First-principles data

According to r²SCAN on r²SCAN+rVV10 geometries, a surface O atom (bonded to Si, and to Mo of the adsorbate; 0.3 Å below the adsorbate-free surface's top heavy atom) beside the adsorbed product of the step O-MoCl4* + MeOH → O-MoCl3(OMe)* + HCl (earlier: MoCl5 binds at O-H and loses Cl as HCl) on α-cristobalite SiO2(101) with 4.9 single silanols per nm² (coverage 0.61 per nm²) (remark: the product may have lower forms) has an O Bader charge (ground state) of -1.30 e and a Bader atomic charge q(O) in the core-hole final state, hole charge counted of -0.81 e. At the r²SCAN on r²SCAN+rVV10 geometries level, a surface O atom (bonded to 2 Hf, and to C of the adsorbate; 1.8 Å below the adsorbate-free surface's top heavy atom) beside reacted CH2 (turned into CH3 (with H from the slab, on O)) on amorphous HfO2 with 6.7 OH groups/nm² (θ = 0.84 nm⁻²) (remark: one small patch, and a learned potential made the glass; other products may be lower) shows an O Bader charge (ground state) of -1.25 e and a Bader atomic charge q(O) in the core-hole final state, hole charge counted of -0.73 e. At the r²SCAN on r²SCAN+rVV10 geometries level, a surface O atom (bonded to H and Al, and to Hf of the adsorbate; 0.5 Å below the adsorbate-free surface's top heavy atom) beside reacted Hf(NEtMe)4 (turned into C12H33HfN4 (with H from the slab, on O)) on amorphous Al2O3 with 7.2 OH groups/nm² (θ = 0.45 nm⁻²) (remark: one small patch, and a learned potential made the glass; the surface is metastable, as it has a lower form; other products may be lower) shows an O Bader charge (ground state) of -1.39 e and a Bader atomic charge q(O) in the core-hole final state, hole charge counted of -0.87 e. At the r2SCAN level, O-site N (NO) in rhombohedral lanthanum aluminium oxide (in the q = +3 charge state) shows an O Bader charge (one atom, 1.8 Å from the defect center) of -0.99 e, an Al Bader charge (one atom, 1.9 Å from the defect center) of 2.47 e, an O Bader charge (one atom, 2.1 Å from the defect center) of -1.00 e, a mean QTAIM charge q(La) of 2 atoms 2.6 Å from the centre of the defect of 2.15 e, an Al Bader charge (one atom, 2.6 Å from the defect center) of 2.49 e and an O Bader charge (one atom, 2.7 Å from the defect center) of -1.58 e. According to r²SCAN on r²SCAN+rVV10 geometries, an O atom (in ClMoO2; bonded to Mo; accepting an H bond from O; one of 2 alike) of the adsorbed product of the step O-H* + MoO2Cl2 → O-MoO2Cl* + HCl on TiN(111) with a mixed O/OH termination (O:OH = 2:1) filling all sites of the next N layer (θ = 1.08 nm⁻²) (remark: an idealized termination; the product may have lower forms) has an O Bader charge (ground state) of -0.85 e, a Bader atomic charge q(O) in the core-hole final state, hole charge counted of -0.62 e and an adsorbate Bader electron gain in the core-hole state (overstates charge transfer) of 0.93. At the r²SCAN on r²SCAN+rVV10 geometries level, a surface O atom (bonded to 2 Ga, and to B of the adsorbate; 0.3 Å below the adsorbate-free surface's top heavy atom) beside intact adsorbed BF3 on bare a-InGaZnO4 (θ = 0.86 nm⁻²) (remark: one small patch, and a learned potential made the glass) shows an O Bader charge (ground state) of -1.36 e and a Bader atomic charge q(O) in the core-hole final state, hole charge counted of -0.82 e. According to r2SCAN, the vacancy–F complex (VO–FO) in bixbyite diindium trioxide (charge +1, atom: O with 4 In at 2.13 to 2.27 Å, 2.7 Å from the defect) has a net Bader charge on O in the ground state of -1.26 e and a defect-induced change in the Bader charge on oxygen of 0.03 e. According to r2SCAN, Y-site Sn (SnY) in cubic yttrium sesquioxide [Ia-3] (q = +1, Y site (6 × O, 2.28 Å)) has a mean QTAIM charge q(O) of 6 atoms 2.1 Å from the centre of the defect of -1.42 e, a mean QTAIM charge q(Y) of 6 atoms 3.5 Å from the centre of the defect of 2.20 e and a mean QTAIM charge q(Y) of 3 atoms 4.0 Å from the centre of the defect of 2.20 e. According to r²SCAN on r²SCAN+rVV10 geometries, an O atom (in C5H7O2; bonded to C, and to Ga of the surface; one of 2 alike) of reacted acetylacetone (enol) (split into C5H7O2 (on Ga) and H (on O)) on bare β-Ga2O3(010) (coverage 0.73 per nm²) (remark: the surface is metastable, as it has a lower form; other products may be lower) has an O Bader charge (ground state) of -1.22 e, a Bader atomic charge q(O) in the core-hole final state, hole charge counted of -0.74 e, an adsorbate Bader electron gain in the core-hole state (overstates charge transfer) of 0.21 and a spread of initial-state O 1s binding-energy shifts over like sites (maximum minus minimum) of 0.25 eV. According to r²SCAN on r²SCAN+rVV10 geometries, a surface O atom (bonded to 3 Ru, and to Al of the adsorbate; 0.1 Å above the adsorbate-free surface's top heavy atom) beside intact adsorbed AlMe2Cl on Ru(0001), with a quarter layer of O in hcp hollows (2×2) (coverage 0.99 per nm²) has an O Bader charge (ground state) of -1.19 e and a Bader atomic charge q(O) in the core-hole final state, hole charge counted of -0.82 e. At the r²SCAN on r²SCAN+rVV10 geometries level, an O atom (bonded to C, and to Al of the surface; accepting an H bond from O) of intact adsorbed hexafluoroacetylacetone (enol) on bare, unpassivated (110) NiAl (θ = 1.08 nm⁻²) shows an O Bader charge (ground state) of -1.33 e, a Bader atomic charge q(O) in the core-hole final state, hole charge counted of -0.81 e and an adsorbate Bader electron gain in the core-hole state (overstates charge transfer) of 0.59. At the r²SCAN on r²SCAN+rVV10 geometries level, an O atom (bonded to 3 Ir of the surface) of reacted O3 (split into O2 (on Ir) and O (on Ir)) on Ir(111)-(2×2) with 0.25 ML of O in fcc sites (θ = 0.98 nm⁻²) (remark: other products may be lower) shows an O Bader charge (ground state) of -0.74 e, a Bader atomic charge q(O) in the core-hole final state, hole charge counted of -0.60 e and an adsorbate Bader electron gain in the core-hole state (overstates charge transfer) of 0.87. At the r2SCAN level, the Si–Al complex (SiHf–AlZr) in ordered Hf0.5Zr0.5O2 [Pc] (polar orthorhombic phase, alternating Hf/Zr (001) layers, charge state -1) shows an O Bader charge (one atom, 1.4 Å from the defect center) of -1.42 e, an O Bader charge (one atom, 1.6 Å from the defect center) of -1.40 e, an O Bader charge (one atom, 2.2 Å from the defect center) of -1.46 e, an O Bader charge (one atom, 2.4 Å from the defect center) of -1.43 e, an O Bader charge (one atom, 2.5 Å from the defect center) of -1.50 e and an O Bader charge (one atom, 2.6 Å from the defect center) of -1.43 e. According to r2SCAN, Zr-site Si (SiZr) in monoclinic zirconium(IV) oxide (in the q = 0 charge state) has an O Bader charge (one atom, 1.6 Å from the defect center) of -1.50 e, a mean QTAIM charge q(O) of 3 atoms 1.7 Å from the centre of the defect of -1.49 e, an O Bader charge (one atom, 2.8 Å from the defect center) of -1.30 e, a Zr Bader charge (one atom, 2.9 Å from the defect center) of 2.64 e, a mean QTAIM charge q(O) of 2 atoms 3.0 Å from the centre of the defect of -1.29 e and a Zr Bader charge (one atom, 3.1 Å from the defect center) of 2.66 e.